First-principles data

Formula	Space group	Theory	Result
VMg2F6	P4_2/mnm	r2SCAN+U	volumetric mass density 3.46 g/cm^3; energy above the lowest-energy combination of other phases 4 meV atom⁻¹
BGSe	Pc	G0W0 from r2SCAN	calculated difference between the direct and fundamental G0W0 band gaps without excitonic effects 0.00 eV
CsCl-type BeTi	-	r²SCAN	volumetric mass density 3.76 g/cm^3; energy above the lowest-energy combination of other phases 27 meV atom⁻¹; atomisation energy per atom 4.40 eV/atom; total DOS at the Fermi energy 0.24 per eV per atom
Tc2Ca3O7	Cmc2_1	HSE	calculated electronic band gap 2.73 eV